First-principles data

Q: What does HSE06 on r2SCAN geometries give for a Ga atom (bonded to 4 O; 3.81 Å from the defect) at interstitial H (charge +1; as a hydroxyl; nearest metals Ga at 2.4 Å, Ga at 2.7 Å, Zn at 2.7 Å, Ga at 2.8 Å and Ga at 3.2 Å) in amorphous InGaZnO4 (remark: such values missed their lab check; a learned potential made the glass; includes a lasting rearrangement of the glass)?
A: The ⁷¹Ga NMR quadrupolar coupling parameter C_Q is 12.5 MHz.

Task: estimate the DD-PBE0 on HSE06 geometries result for a zinc-for-silicon substitution (Zn_Si) in 4H-silicon carbide (P63mc) (4H polytype, charge +1, spin 3/2, on the hexagonal site of Si, about C3v symmetry, nucleus: C with 3 Si at 1.87 Å and 1 Zn at 2.08 Å, with the most spin, mean of 4 alike).
Answer: isotropic ¹³C hyperfine coupling constant 9.48 MHz, ¹³C anisotropic hyperfine parameter b (A∥ = a + 2b) 11.1 MHz and net spin within the atom's Voronoi cell 0.394 electrons

Q: What does HSE06-D3(BJ)//r2SCAN+rVV10 give for the ligand transfer F* + HCl → Cl* + HF, which hands Cl to a top Si atom (originally bonded to 3 O and 1 F) on α-cristobalite SiO2(101) with 4.9 F per nm² (1.63 nm² cell) (remark: not checked against measurements)?
A: The adsorption energy of the reactant in the initial state, negative when bound is -0.21 eV, the energy of reaction between the separated reactants and the separated products is 0.42 eV, the ΔE_rxn (separated reactants → adsorbed products, before desorption) is 0.24 eV and the energy to desorb the gaseous product is 0.17 eV.

Task: estimate the optB88-vdW//rev-vdW-DF2 result for the reaction Ir(C2H4)2(Cp)* → Ir(C2H4)2* + (Cp)* on Ir(211) (remark: this method puts whole depositions too far uphill).
Answer: Δ_rE for separately adsorbed species -2.02 eV

Task: estimate the transition-state theory on r2SCAN+rVV10 result for the reaction Hf(MeCp)2Me(OMe) → C14H19HfO* + H* (by C-H scission; Hf(MeCp)2Me(OMe) = methoxo(methyl)bis(methylcyclopentadienyl)hafnium) at a full inhibitor layer of acetic acid (bound by AcOH → C2H3O2* + ½ H2; 7.6 per nm²) on bare ruthenium(0001) (1.57 nm² surface unit cell, gas-phase pressure of 10 Pa) (remark: not checked against measurements; from a constrained structure, not a true saddle; the inhibitors move aside, over an unknown barrier; with estimated vibrations).
Answer: Arrhenius E_a of the reaction from the adsorbed state at 250 °C 4.12 eV, log10(ν / s⁻¹) of the reaction out of the adsorbed state at 250 °C 10.5, log10 of the surface reaction rate constant relative to the adsorbed state, k in s⁻¹, T = 250 °C -29.2 and log10 of the probability of reaction per gas-surface collision at 250 °C -43.2

Task: estimate the DD-r2SCAN result for a cobalt interstitial (Co_i) in α-aluminum oxide (spin-polarized, total moment 2 μB at charge state +3 and 3 μB at charge state +2, not the lowest-energy structure but a metastable one at charge state +3) (remark: a lower electronic state was found; such values missed their lab check).
Answer: vertical PL energy, conduction band electron captured by the defect at q = +3 6.98 eV, E_opt (vertical), electron photoionization to the conduction band from charge +2 10.02 eV, vertical photoluminescence energy for hole capture at charge +2 0.12 eV and vertical optical transition energy for hole ionization at q = +3 3.17 eV

Task: estimate the HSE06 on r2SCAN geometries result for interstitial nickel atom at the Frank partial dislocation bounding an extrinsic stacking fault in cubic silicon (Fd-3m) (Burgers vector 1/3⟨111⟩, line along ⟨110⟩, fault plane (111), core structure: 5/7 ring, with every atom fourfold, one defect per 15.4 Å of line) (remark: the same calculation in r2SCAN missed its lab check).
Answer: defect–dislocation interaction energy at defect charge q = 0, with attraction counted as positive 0.71 eV

Task: estimate the r2SCAN-D4/SMD//B3LYP-D4 result for the aqueous oxidation of the Si-Si bond of SiH-Si under the dimer of a nine-atom cage cut from Si(100) and capped with H (a cluster model of silicon) by H2O2 (multistep oxidation in 1 M etchant with 3 extra explicit solvent waters) (remark: this method missed its lab check).
Answer: ΔG(separated reactants → reactant complex) at 25 °C 27.6 kJ mol⁻¹, intermediate Gibbs free energy w.r.t. reactants at infinite separation (unbroken bond, 25 °C) 79.0 kJ mol⁻¹, Gibbs energy at 25 °C of the 2nd TS (forming bond Si–O, breaking bonds Si–Si and O–O, 2 hydrogen transfers) minus that of the separated reactants 77.4 kJ mol⁻¹ and free energy of the product complex with respect to the isolated reactants at 25 °C -440.6 kJ mol⁻¹

Task: estimate the DFT-r2SCAN result for O_i in amorphous In2O3 (at a site where it rests at charge 0 as a peroxide ion, with O bonded to In at 2.13 Å, and O bonded to In at 2.11 Å, In at 2.17 Å, Fermi level at the conduction band minimum, against ½O2) (remark: a learned potential made the glass; not checked against measurements, and a related check on crystals missed; one site in one model; includes a lasting rearrangement of the glass).
Answer: ΔE_f (charge -2) -0.28 eV

Q: What does rev-vdW-DF2 give for the reaction Ta(CH3O)3N* + H* → Ta(CH3O)2N* + CH3OH* on N-terminated ε-TaN(10-11) (remark: this method puts whole depositions too far uphill)?
A: The Δ_rE for separately adsorbed species is 1.07 eV.

Task: estimate the r2SCAN+rVV10 with HSE06 band edges result for La on Al's site in AlSb (F-43m) (in the growth that favours it most, with chemical potentials relative to the elements of -2.54 eV for La and 0 eV for Al) (remark: not converged with the cell's size; the defect may not keep this charge in a larger cell; not checked against measurements).
Answer: E_f(q = +2, E_F = E_VBM) 2.58 eV

Q: What does one-shot HSE06 on r2SCAN+rVV10 orbitals and geometries give for a Pca2_1 HfO2 (001) slab in vacuum (8 cation layers) (polar axis along c, uptake of 2 H2O per face per 26 Å² cell, face polarity as cut) (remark: not checked against measurements; the film left that phase as it relaxed, and what it became depends on the search)?
A: The surface excess energy per unit area relative to the parent crystal and gaseous H2O at 0 K, averaged over both sides is -0.175 J/m^2 and the relative energy (references: bulk monoclinic P21/c and free H2O, 0 K) is 36.1 meV per cation.

Q: What does binary-encounter-Bethe (BEB) theory on Hartree-Fock orbitals with an ωB97M-V threshold give for gaseous HfCl3(NEt2) (name: trichloro(diethylamido)hafnium) (remark: not checked against measurements; Hartree-Fock's electronic state may differ from DFT's)?
A: The k_ion (Maxwellian electrons, k_BT = 2 eV) is 4.1e-16 m³/s, the k_ion (Maxwellian electrons, k_BT = 3 eV) is 3.8e-15 m³/s, the k_ion (Maxwellian electrons, k_BT = 5 eV) is 2.8e-14 m³/s and the k_ion (Maxwellian electrons, k_BT = 10 eV) is 1.6e-13 m³/s.

Task: estimate the transition-state theory on optB88-vdW//r2SCAN+rVV10 result for the reaction [C4H11O3Si]* + Mo(CO)6 → [C4H11O3Si]Mo(CO)5* + CO at a full inhibitor layer of butyltrihydroxysilane (bound by Si(nBu)(OH)3 → SiC4H11O3* + ½ H2; 5.4 per nm²) on bare tungsten(110) (1.48 nm² surface unit cell, gas-phase pressure of 10 Pa) (remark: not checked against measurements; from a constrained structure, not a true saddle; with estimated vibrations).
Answer: Arrhenius E_a of the reaction from the adsorbed state at 250 °C 4.43 eV, log10 of the surface reaction rate constant relative to the adsorbed state, k in s⁻¹, T = 250 °C -32.7 and log10 of the probability of reaction per gas-surface collision at 250 °C -44.8

Task: estimate the rev-vdW-DF2 result for Hf(MeCp)(NH3) adsorbed on Hf/N-terminated HfN(100) (remark: the program warned about an electronic state).
Answer: net charge of the adsorbed species by Bader analysis 0.27 e, adsorption-induced work function change at a coverage of one adsorbate per 1.03 nm² -0.49 eV and highest-frequency harmonic mode of the adsorbate 3321 cm^-1

Q: What does harmonic transition-state theory on RPBE//rev-vdW-DF2 give for the ligand-elimination step MoF* + H* → Mo* + HF* on Mo(110) (remark: the saddle is only one stage's, and another may be higher; DFT didn't follow the whole path)?
A: The log10 of the forward rate constant in s⁻¹ at 200 °C, per site at unit coverages is -6.4, the log10 of the forward rate constant in s⁻¹ at 300 °C, per site at unit coverages is -2.7, the log10 of the forward rate constant in s⁻¹ at 400 °C, per site at unit coverages is -0.2 and the log10(k_rev/s⁻¹) at 300 °C, per site at unit coverages is 13.1.